Calculations on monoclinic Mg$_{3}$ZnIn [C2/m, #12] with r²SCAN (remark: doubtful) yield a density of states within about 0.2 eV of the Fermi level of 0.316 states/eV per atom.
With r²SCAN, we obtain for the (110) cubic MnRuCoSi surface [F$\bar{4}$3m, #216] (8.1 Å film) a density of states within about 0.2 eV of the Fermi level of 0.652 states/eV per atom, a spin polarisation near the Fermi level of 39.44 % and a largest spin moment on one atom of 3.722 μB.
Calculations on the (110) surface of MoMnFeGa [F-43m] (6.1 Å film) with GGA-PBEsol yield a density of states within about 0.2 eV of the Fermi level of 0.923 states/eV per atom, a spin polarisation near the Fermi level of -11.58 % and a largest spin moment on one atom of 2.869 μB.
Calculations on the (110) surface of Zr2MoCu [P4/mmm] (9.4 Å film) with LDA yield a density of states within about 0.2 eV of the Fermi level of 1.042 states/eV per atom.
Calculations on the (100) surface of MoSi2-type Au2Al [I4/mmm] (11.7 Å film) with GGA-PBEsol yield a density of states within about 0.2 eV of the Fermi level of 0.270 states/eV per atom.
Calculations on a film, in (100) orientation, of Pt$_{2}$AgZn$_{2}$ (about 7 Å thick (on the ordered crystal's own axes), with Pd for the outermost Pt) with r²SCAN yield a density of states within about 0.2 eV of the Fermi level of 0.315 states/eV per atom.
Calculations on a (100) film of Co2Pd2Ni5 (about 10 Å thick (on the ordered crystal's own axes), with Mn for the outermost Co) with HSE yield a density of states within about 0.2 eV of the Fermi level of 0.223 states/eV per atom, a spin polarisation near the Fermi level of -5.20 % and a largest spin moment on one atom of 4.357 μB.
Calculations on a (110) film of Mn2Fe3Co2 (about 11 Å thick (on the ordered crystal's own axes), with Pd for the outermost Co) with WC yield a density of states within about 0.2 eV of the Fermi level of 1.257 states/eV per atom, a spin polarisation near the Fermi level of 2.09 % and a largest spin moment on one atom of 2.679 μB.
With BEEF-vdW, we obtain for the (001) monoclinic CrRu$_{2}$ surface [C2/m, #12] (12.0 Å film) a density of states within about 0.2 eV of the Fermi level of 1.169 states/eV per atom, a spin polarisation near the Fermi level of 3.72 % and a largest spin moment on one atom of 2.055 μB.
With SOGGA, we obtain for rhombohedral ordered Ag$_{3}$In$_{0.5}$Al$_{0.5}$ [R$\bar{3}$, #148] a density of states within about 0.2 eV of the Fermi level of 0.241 states/eV per atom.
With N12, we obtain for tetragonal Ir$_{5}$Pt [P4/mmm, #123] a density of states within about 0.2 eV of the Fermi level of 1.089 states/eV per atom.
Calculations on the (11$\bar{2}$0) rhombohedral Ni$_{2}$CuAl$_{4}$ surface [R$\bar{3}$m, #166] (10.1 Å film) with GGA-PBEsol yield a density of states within about 0.2 eV of the Fermi level of 0.374 states/eV per atom.
Calculations on the (11$\bar{2}$0) rhombohedral Ti$_{2}$ZrMoC$_{4}$ surface [R3m, #160] (7.8 Å film) with BEEF-vdW yield a density of states within about 0.2 eV of the Fermi level of 0.373 states/eV per atom.
Calculations on the (100) orthorhombic Fe$_{5}$Ir surface [Cmmm, #65] (4.0 Å film) with r²SCAN yield a density of states within about 0.2 eV of the Fermi level of 0.903 states/eV per atom, a spin polarisation near the Fermi level of -62.82 % and a largest spin moment on one atom of 2.985 μB.
With r²SCAN, we obtain for the (11$\bar{2}$0) rhombohedral RhCoPt$_{2}$ surface [R$\bar{3}$m, #166] (5.4 Å film) a density of states within about 0.2 eV of the Fermi level of 1.007 states/eV per atom, a spin polarisation near the Fermi level of -63.57 % and a largest spin moment on one atom of 2.312 μB.
With LDA, we obtain for the (010) orthorhombic Pt$_{6}$Ni$_{5}$Si surface [Cmmm, #65] (17.3 Å film) a density of states within about 0.2 eV of the Fermi level of 1.489 states/eV per atom, a spin polarisation near the Fermi level of -41.11 % and a largest spin moment on one atom of 0.693 μB.